First-principles data

C1 Sn1 [P63mc], ε_[11-20] = -1.6%, uniaxial by PBEsol -> directional harmonic mean hole mass ⟨1/mh*⟩⁻¹ 0.221 mₑ, strain energy Es 3.236 meV/atom, stress along the uniaxial loading direction (positive for tension) -3.895 GPa
stannite Cu2CdSiTe4 [I-42m], (110) plane strained biaxially by +2.4% by mBJ -> directional harmonic mean hole mass ⟨1/mh*⟩⁻¹ 0.322 mₑ
Al4 C1 O4 [Cmc21], strained +2.25% in shear between [010] and [100] by HSE06 (remark: doubtful) -> directional harmonic mean hole mass ⟨1/mh*⟩⁻¹ 5.934 mₑ
Al1 H5 Na2 [P4/mmm] by r²SCAN -> directional harmonic mean hole mass ⟨1/mh*⟩⁻¹ 0.927 mₑ, median optical transition energy E_med 7.655 eV
Mg1 Pb3 Sn1 Te5 [R3m] by PBEsol -> directional harmonic mean hole mass ⟨1/mh*⟩⁻¹ 0.110 mₑ
thiourea phase V (CH4N2S), +2.4% axial strain along [001] at fixed cross-section by r²SCAN -> directional harmonic mean hole mass ⟨1/mh*⟩⁻¹ 1.635 mₑ
ordered WSe1.5Te0.5 [R3m] by r²SCAN+rVV10 -> directional harmonic mean hole mass ⟨1/mh*⟩⁻¹ 0.971 mₑ, polycrystalline shear modulus in the Voigt-Reuss-Hill approximation 34.55 GPa, VRH Young's modulus 83.72 GPa, C11 186.2 GPa, C12 37.23 GPa
In1 S1 Sb1 Se2 [P3m1], ε_[11-20] = -0.5%, uniaxial by OFR2 -> directional harmonic mean hole mass ⟨1/mh*⟩⁻¹ 0.524 mₑ, median optical transition energy E_med 3.132 eV
Mg1 Pb3 S2 Se2 [R3m] by PBEsol -> directional harmonic mean hole mass ⟨1/mh*⟩⁻¹ 0.158 mₑ
Cd1 O4 Pb2 Zn1 [Imm2], at 2.5 GPa by LDA (remark: doubtful) -> directional harmonic mean hole mass ⟨1/mh*⟩⁻¹ 1.144 mₑ
Be7 Hg1 S5 Se3 [P3m1] by WC -> directional harmonic mean hole mass ⟨1/mh*⟩⁻¹ 0.690 mₑ
Au1 H2 K1 S2 [Pm], in the RbAuH2S2 lattice by r²SCAN -> directional harmonic mean hole mass ⟨1/mh*⟩⁻¹ 2.152 mₑ
Ba2UPbO6 [Fm-3m] by r²SCAN -> directional harmonic mean hole mass ⟨1/mh*⟩⁻¹ 1.847 mₑ
C18H12N4 [P-1] by r²SCAN+D3(BJ) (remark: doubtful: the cell isn't fully relaxed) -> directional harmonic mean hole mass ⟨1/mh*⟩⁻¹ 0.777 mₑ
brownmillerite Ba2In2O5, ε_[010] = -2%, uniaxial by r²SCAN+D3(BJ) (remark: doubtful) -> directional harmonic mean hole mass ⟨1/mh*⟩⁻¹ 0.692 mₑ
ordered Al0.75Ga0.25O [C2], (001) plane strained biaxially by -2% by LDA -> directional harmonic mean hole mass ⟨1/mh*⟩⁻¹ 1.062 mₑ
Hg1 In1 La1 S3 [Cmcm], +1% axial strain along [100] at fixed cross-section by PBEsol -> directional harmonic mean hole mass ⟨1/mh*⟩⁻¹ 0.511 mₑ, strain energy Es 0.336 meV/atom, stress along the uniaxial loading direction (positive for tension) 0.467 GPa
C8H8OS2 [P-1], (001) plane strained biaxially by +1.5% by LDA -> directional harmonic mean hole mass ⟨1/mh*⟩⁻¹ 4.055 mₑ
Hf1 Pt1 Se6 Sn1 [P3m1] by r²SCAN+D3(BJ) -> directional harmonic mean hole mass ⟨1/mh*⟩⁻¹ 0.944 mₑ
Cd1 Pb6 S1 Te6 [R3m] by PBEsol -> directional harmonic mean hole mass ⟨1/mh*⟩⁻¹ 0.173 mₑ
wolframite-type InVO4 [P2/c], +2.4% biaxial strain in the (001) plane by r²SCAN -> directional harmonic mean hole mass ⟨1/mh*⟩⁻¹ 1.362 mₑ, strain energy Es 10.07 meV/atom, avg. in-plane stress (+ = tension) 6.163 GPa
K1 O3 Ta1 [Pm-3m] by PBEsol (remark: doubtful) -> directional harmonic mean hole mass ⟨1/mh*⟩⁻¹ 1.458 mₑ
Cd5 Mg1 Se2 Te4 [P3m1] by PBEsol -> directional harmonic mean hole mass ⟨1/mh*⟩⁻¹ 0.206 mₑ
Li8 O8 Pb1 Sn1 [Amm2], in the Li8SnGeO8 lattice by r²SCAN -> directional harmonic mean hole mass ⟨1/mh*⟩⁻¹ 1.287 mₑ
gamma-WO3, strained +3% in shear between [010] and [001] by HISS -> directional harmonic mean hole mass ⟨1/mh*⟩⁻¹ 1.502 mₑ
SrCaPd2O6 [Amm2], -2.4% uniaxial strain along [010], other dimensions held by TASK -> directional harmonic mean hole mass ⟨1/mh*⟩⁻¹ 2.083 mₑ
Cl1 Rb1 [R3m] by SOGGA -> directional harmonic mean hole mass ⟨1/mh*⟩⁻¹ 1.854 mₑ
C1 N4 Si2 [Aea2], (010) plane strained biaxially by -1.5% by r²SCAN (remark: doubtful) -> directional harmonic mean hole mass ⟨1/mh*⟩⁻¹ 2.357 mₑ
Nb6 O16 Pb1 [Amm2] by PBEsol (remark: doubtful) -> directional harmonic mean hole mass ⟨1/mh*⟩⁻¹ 1.951 mₑ
C20H28S4 [P-1] by rVV10 (remark: doubtful: the cell isn't fully relaxed) -> directional harmonic mean hole mass ⟨1/mh*⟩⁻¹ 1.564 mₑ
Ba3CdO4 [Cmmm] by LDA (remark: doubtful) -> directional harmonic mean hole mass ⟨1/mh*⟩⁻¹ 0.826 mₑ
Cr1 Rb1 Se2 [R-3m] by WC -> directional harmonic mean hole mass ⟨1/mh*⟩⁻¹ 1.759 mₑ, polycrystalline shear modulus in the Voigt-Reuss-Hill approximation 28.97 GPa, VRH Young's modulus 72.66 GPa, C11 93.71 GPa, C12 25.92 GPa, C13 29.64 GPa